hydroxylated m-ZrO2(-111) with 4.5 × 10¹⁴ bridging OH/cm², reaction O-H* + Hf(NEtMe)4 → O-Hf(NEtMe)3* + HNEtMe (Hf(NEtMe)4 = tetrakis(ethylmethylamido)hafnium), at a gas pressure of 10 Pa, in a 1.33 nm² simulation cell / transition-state theory on HSE06-D3(BJ)//r2SCAN+rVV10 (remark: r2SCAN+rVV10 missed its lab check on sticking probabilities; includes a rearrangement of the surface; with estimated vibrations) / lg(r_net / s⁻¹) per site, competing pathways excluded, T = 150 °C: 4.1 / lg(r_net / s⁻¹) per site, competing pathways excluded, T = 250 °C: 4.1 / lg(r_net / s⁻¹) per site, competing pathways excluded, T = 350 °C: 4.0 / lg(r_net / s⁻¹) per site, competing pathways excluded, T = 450 °C: 4.0
amorphous SiO2 surface with an OH density of 4.1 nm⁻², reaction SiMe(NMe2)3 → SiC7H21N3(H)* (in which the surface's O-H bond parts, with what it took from the surface in brackets; SiMe(NMe2)3 = tris(dimethylamino)(methyl)silane), at a gas pressure of 10 Pa, in a 1.45 nm² simulation cell / transition-state theory on HSE06-D3(BJ)//r2SCAN+rVV10 (remark: r2SCAN+rVV10 missed its lab check on sticking probabilities; one patch of a glass that a learned potential made; the adsorbed and transition states count from slightly different forms of the surface; the product can fall back, so it assumes a further step that takes 1 s; the reference surface relaxed to a lower form; the slab has a lower form) / lg(r_net / s⁻¹) per site, competing pathways excluded, T = 150 °C: 0.5 / lg(r_net / s⁻¹) per site, competing pathways excluded, T = 250 °C: -2.6 / lg(r_net / s⁻¹) per site, competing pathways excluded, T = 350 °C: -4.6 / lg(r_net / s⁻¹) per site, competing pathways excluded, T = 450 °C: -6.1
β-Si3N4(0001) with 6.0 OH/nm² and 6.0 NH/nm², reaction O-H* + SiMe3(NMe2) → O-SiMe3* + HNMe2 (SiMe3(NMe2) = (dimethylamino)trimethylsilane), at a gas pressure of 10 Pa, in a 1.50 nm² simulation cell / transition-state theory on optB88-vdW//r2SCAN+rVV10 (remark: r2SCAN+rVV10 missed its lab check on sticking probabilities; a higher saddle may lie on the way; the saddle covers only part of the step; the slab has a lower form) / lg(r_net / s⁻¹) per site, competing pathways excluded, T = 150 °C: 0.8 / lg(r_net / s⁻¹) per site, competing pathways excluded, T = 250 °C: 0.1 / lg(r_net / s⁻¹) per site, competing pathways excluded, T = 350 °C: -0.4 / lg(r_net / s⁻¹) per site, competing pathways excluded, T = 450 °C: -0.7
bare tungsten(110), reaction RuCpEt(CO)2 → Ru(C5H5)Et(CO)* + CO* (RuCpEt(CO)2 = dicarbonyl(cyclopentadienyl)(ethyl)ruthenium), at a gas pressure of 10 Pa, in a 1.13 nm² simulation cell / transition-state theory on rev-vdW-DF2//r2SCAN+rVV10 (remark: this method missed its lab check on sticking probabilities; a higher saddle may lie on the way; an unconfirmed saddle; with estimated vibrations) / lg(r_net / s⁻¹) per site, competing pathways excluded, T = 150 °C: 4.2 / lg(r_net / s⁻¹) per site, competing pathways excluded, T = 250 °C: 4.1 / lg(r_net / s⁻¹) per site, competing pathways excluded, T = 350 °C: 4.0 / lg(r_net / s⁻¹) per site, competing pathways excluded, T = 450 °C: 3.6
amorphous Al2O3 surface with an OH density of 7.2 nm⁻², reaction O-H* + AlMe3 → O-AlMe2* + CH4 (AlMe3 = trimethylaluminium) at a full inhibitor layer of (dimethylamino)trimethylsilane (bound by SiMe3(NMe2) + H* → SiC3H9* + C2H7N; 2.7 per nm²), at a gas pressure of 10 Pa, in a 1.11 nm² simulation cell / transition-state theory on ωB97M-V//r2SCAN+rVV10 (remark: not checked against measurements; one patch of a glass that a learned potential made; the slab has a lower form; with estimated vibrations) / lg(r_net / s⁻¹) per site, competing pathways excluded, T = 150 °C: 1.0 / lg(r_net / s⁻¹) per site, competing pathways excluded, T = 250 °C: 0.4 / lg(r_net / s⁻¹) per site, competing pathways excluded, T = 350 °C: -0.1
bare copper(111), reaction Ru(EtCp)2 → C14H17Ru* + H* (by C-H scission; Ru(EtCp)2 = bis(ethylcyclopentadienyl)ruthenium) at a full inhibitor layer of 1-octanethiol (bound by OctSH → C8H17S* + ½ H2; 6.1 per nm²), less one molecule per cell,, at a gas pressure of 10 Pa, in a 1.48 nm² simulation cell / transition-state theory on r2SCAN+rVV10 (remark: not checked against measurements; a structure isn't fully relaxed; from a constrained structure, not a true saddle; the final products' energy is unknown; with estimated vibrations) / lg(r_net / s⁻¹) per site, competing pathways excluded, T = 150 °C: -37.3 / lg(r_net / s⁻¹) per site, competing pathways excluded, T = 250 °C: -30.3 / lg(r_net / s⁻¹) per site, competing pathways excluded, T = 350 °C: -25.5
bare molybdenum(110), reaction [C4H7O]* + Mo(PhEt)2 → [C4H7O]Mo(PhEt)* + PhEt (Mo(PhEt)2 = bis(ethylbenzene)molybdenum) at a full inhibitor layer of butanal (bound by butanal → C4H7O* + ½ H2; 5.9 per nm²), less one molecule per cell,, at a gas pressure of 10 Pa, in a 1.54 nm² simulation cell / transition-state theory on r2SCAN+rVV10 (remark: not checked against measurements; from a constrained structure, not a true saddle; the true top may be higher; with estimated vibrations) / lg(r_net / s⁻¹) per site, competing pathways excluded, T = 150 °C: -31.0 / lg(r_net / s⁻¹) per site, competing pathways excluded, T = 250 °C: -25.5 / lg(r_net / s⁻¹) per site, competing pathways excluded, T = 350 °C: -21.7
bare Ru(0001), reaction [C4H8S]H* + RuO4 → [C4H8S]ORuO2(OH)* at a full inhibitor layer of butanethiol (bound by BuSH → C4H9S* + ½ H2; 5.7 per nm²), 1.57 nm² cell, gas at 10 Pa / transition-state theory on optB88-vdW//r2SCAN+rVV10 (remark: not checked against measurements; each molecule is taken to wait as the bound ion; the adsorbed precursor is ionized, so this holds only at about one per cell; with estimated vibrations) / lg(r_net / s⁻¹) per site, competing pathways excluded, T = 150 °C: -3.8 / lg(r_net / s⁻¹) per site, competing pathways excluded, T = 250 °C: -1.8 / lg(r_net / s⁻¹) per site, competing pathways excluded, T = 350 °C: -1.4
W native oxide, modeled as a-WO3 with 4.1 OH/nm², reaction Ru(tmm)(CO)3 → Ru(tmm)(CO)2* + CO (Ru(tmm)(CO)3 = tricarbonyl(trimethylenemethane)ruthenium) at a full inhibitor layer of trimethoxy(propyl)silane (bound by Si(nPr)(OMe)3 + H* → SiC5H13O2* + CH4O; 2.0 per nm²), at a gas pressure of 10 Pa, in a 1.46 nm² simulation cell / transition-state theory on HSE06-D3(BJ)//r2SCAN+rVV10 (remark: not checked against measurements; an unconfirmed saddle; one patch of a glass that a learned potential made; with estimated vibrations) / lg(r_net / s⁻¹) per site, competing pathways excluded, T = 150 °C: -20.4 / lg(r_net / s⁻¹) per site, competing pathways excluded, T = 250 °C: -16.7 / lg(r_net / s⁻¹) per site, competing pathways excluded, T = 350 °C: -14.1
silicon (100)-(2×1) surface in which every dimer carries one NH2 group and one hydrogen atom (NH2 always on the same side of the row), reaction Si-H* + SiMe3(NMe2) → Si-NMe2* + SiHMe3 (SiMe3(NMe2) = (dimethylamino)trimethylsilane), at a gas pressure of 10 Pa, in a 1.18 nm² simulation cell / transition-state theory on rev-vdW-DF2//r2SCAN+rVV10 (remark: this method missed its lab check on sticking probabilities; a higher saddle may lie on the way; an unconfirmed saddle; from a constrained structure, not a true saddle; with estimated vibrations) / lg(r_net / s⁻¹) per site, competing pathways excluded, T = 150 °C: -16.2 / lg(r_net / s⁻¹) per site, competing pathways excluded, T = 250 °C: -13.8 / lg(r_net / s⁻¹) per site, competing pathways excluded, T = 350 °C: -12.2 / lg(r_net / s⁻¹) per site, competing pathways excluded, T = 450 °C: -11.0
disordered RuO2 layer on Ru(0001), with 3.8 OH per nm² (a model of ruthenium's native oxide), reaction Ru(tmm)(CO)3 → Ru(tmm)(CO)2* + CO (Ru(tmm)(CO)3 = tricarbonyl(trimethylenemethane)ruthenium) at a full inhibitor layer of bis(dimethylamino)dimethylsilane (bound by SiMe2(NMe2)2 + H* → SiC4H12N* + C2H7N; 1.9 per nm²), less one molecule per cell,, at a gas pressure of 10 Pa, in a 1.57 nm² simulation cell / transition-state theory on rev-vdW-DF2//r2SCAN+rVV10 (remark: not checked against measurements; an unconfirmed saddle; its electronic state is in doubt; one patch of a glass that a learned potential made; with estimated vibrations) / lg(r_net / s⁻¹) per site, competing pathways excluded, T = 150 °C: -12.0 / lg(r_net / s⁻¹) per site, competing pathways excluded, T = 250 °C: -9.9 / lg(r_net / s⁻¹) per site, competing pathways excluded, T = 350 °C: -8.5
amorphous HfO2 surface with an OH density of 6.7 nm⁻², reaction [C6H5N]H* + HfCp(NMe2)3 → [C6H5N]Hf(C5H5)(NMe2)2* + HNMe2 (HfCp(NMe2)3 = (cyclopentadienyl)tris(dimethylamido)hafnium) at a full inhibitor layer of aniline (bound by aniline + OH* → C6H6N* + H2O; 4.2 per nm²), less one molecule per cell,, at a gas pressure of 10 Pa, in a 1.19 nm² simulation cell / transition-state theory on ωB97M-V//r2SCAN+rVV10 (remark: not checked against measurements; an unconfirmed saddle; one patch of a glass that a learned potential made; the separated products may be too high; with estimated vibrations) / lg(r_net / s⁻¹) per site, competing pathways excluded, T = 150 °C: -14.7 / lg(r_net / s⁻¹) per site, competing pathways excluded, T = 250 °C: -12.9 / lg(r_net / s⁻¹) per site, competing pathways excluded, T = 350 °C: -11.6